orthorhombic InS, carriers: holes, level: amset-hse06, length: 16, thickness: 5, oxide: 1, gates: 2, supply: 0.7, off: -8; DEVSIM, from AMSET on HSE06's bands; on-current of the p-type transistor 854 μA/μm